DFT results

monoclinic La6AuGa in C2/m, no. 12, substitutional lithium on the gold site, site fraction 1/4 by r2SCAN (remark: doubtful: the cells may differ in a second way, such as a distortion that only some of them made, so their differences needn't come from the stated change) -> density of states within about 0.4 eV of the Fermi level 1.153 states/eV per atom